Calculated properties

Calculations on the dissociation of adsorbed AlHF into adsorbed AlH and F on W(110) with optB88-vdW//rev-vdW-DF2 (remark: this method puts whole depositions too far uphill) yield a reaction energy at infinite separation of the adsorbed species of 1.00 eV.
With ωB97M-V/SMD//B3LYP-D4, we obtain for the aqueous cleavage of the Mo-O bond of MoO2(OH)-OMoO2OH (a cluster model of MoO3) by HF2⁻ with NH4⁺ (3 further explicit waters, etchant at 1 mol/L, its parts already together, a path on which the metal first binds the new group) (remark: this method missed its lab check; in ωB97M-V/SMD it lies below a neighboring minimum, so is no barrier from that side; includes the metal's uptake of water; the metal may hold too few waters; forms with a further bridge, which can be much lower, were left out) a free energy of the second transition state (Mo–O bond breaking and 2 hydrogen transfers) with respect to the isolated reactants at 25 °C of 12.6 kJ/mol.
Calculations on the reaction C3H9OSi* + H* → C3H10OSi at a full inhibitor layer of (dimethylamino)trimethylsilane (bound by SiMe3(NMe2) + H* → SiC3H9* + C2H7N; 2.7 per nm²) on a-MoO3 surface (4.1 OH nm⁻²) representing the native oxide of molybdenum (cell footprint 1.46 nm²) with optB88-vdW//r²SCAN+rVV10 (remark: r2SCAN+rVV10 missed its lab check on layers' densities and losses; one patch of a glass that a learned potential made) yield a reaction energy ΔE, products in the adsorbed state of 0.49 eV, a reaction energy after desorption of the gaseous product of 1.21 eV and a product desorption energy of 0.72 eV.
Calculations on an O atom (bonded to 1 In and 3 Zn; 2.91 Å from the defect) at an O vacancy holding two H (charge +2; as one H on metal and a hydroxyl; the missing O was bonded to 1 In and 3 Zn; nearest metals Zn at 1.9 Å, Zn at 1.9 Å, In at 2.4 Å, Zn at 2.5 Å and Zn at 3.0 Å) in a-InZnO (In:Zn = 1:3) with DFT-r2SCAN (remark: not checked against measurements; a learned potential made the glass; without the cell's charged background, about 0.2 eV higher per unit of positive charge; with the core hole its sign may differ) yield an initial-state ΔBE(O 1s) vs. the O mean in the defect-free film of 0.14 eV and a change in the atom's initial-state O 1s binding energy on introducing the defect of -0.09 eV.